Computed values

r²SCAN gives Na2GeTeO6 in P-31c a number of electrons in occupied 4s states per Ge atom of 0.6, an occupied Ge 4s band centre relative to the VBM of -6.81 eV, a number of electrons in occupied 4p states per Ge atom of 0.9, an occupied Ge 4p band centre relative to the VBM of -3.80 eV, a number of electrons in occupied 5s states per Te atom of 0.8 and an occupied Te 5s band centre relative to the VBM of -9.03 eV.
r²SCAN predicts that Ga1 O1 Y3 in Cmcm has a number of electrons in occupied 2p states per O atom of 4.9 and a barycentre of the filled part of the O 2p band referenced to the Fermi energy of -5.78 eV.
r2SCAN+rVV10 gives K2 O7 Tl12 in P-3 a number of electrons in occupied 2p states per O atom of 4.9 and an occupied O 2p band centre relative to the VBM of -2.37 eV.
r²SCAN predicts that SrAu4Al4 in I4/m has a number of electrons in occupied 5d states per Au atom of 9.6, a barycentre of the filled part of the Au 5d band referenced to the Fermi energy of -5.82 eV, a number of electrons in occupied 3p states per Al atom of 2.5 and a barycentre of the filled part of the Al 3p band referenced to the Fermi energy of -4.11 eV.
r²SCAN gives Ba2 Ga3 Ge1 Ni4 in P-4m2 a number of electrons in occupied 4p states per Ga atom of 2.5, a barycentre of the filled part of the Ga 4p band referenced to the Fermi energy of -2.45 eV, a number of electrons in occupied 4s states per Ge atom of 1.5, a barycentre of the filled part of the Ge 4s band referenced to the Fermi energy of -8.58 eV, a number of electrons in occupied 4p states per Ge atom of 3.1 and a barycentre of the filled part of the Ge 4p band referenced to the Fermi energy of -3.09 eV.
r²SCAN predicts that La2LuSi2 in P4/mbm has a number of electrons in occupied 5d states per La atom of 2.3, a barycentre of the filled part of the La 5d band referenced to the Fermi energy of -1.90 eV, a number of electrons in occupied 4f states per La atom of 0.1, a barycentre of the filled part of the La 4f band referenced to the Fermi energy of -1.48 eV, a number of electrons in occupied 5d states per Lu atom of 1.7 and a barycentre of the filled part of the Lu 5d band referenced to the Fermi energy of -1.91 eV.
r2SCAN+rVV10 predicts that RbBeInI4 in P21/m has a number of electrons in occupied 4p states per Rb atom of 6.0, an occupied Rb 4p band centre relative to the VBM of -10.69 eV, a number of electrons in occupied 5s states per In atom of 2.0, an occupied In 5s band centre relative to the VBM of -2.55 eV, a number of electrons in occupied 5p states per In atom of 0.9 and a number of electrons in occupied 5p states per I atom of 5.3.
r²SCAN gives Ti6IrBi2 in P-62m a number of electrons in occupied 3d states per Ti atom of 2.9, a barycentre of the filled part of the Ti 3d band referenced to the Fermi energy of -1.60 eV, a number of electrons in occupied 5d states per Ir atom of 7.9, a barycentre of the filled part of the Ir 5d band referenced to the Fermi energy of -3.68 eV, a number of electrons in occupied 6s states per Bi atom of 1.6 and a barycentre of the filled part of the Bi 6s band referenced to the Fermi energy of -12.02 eV.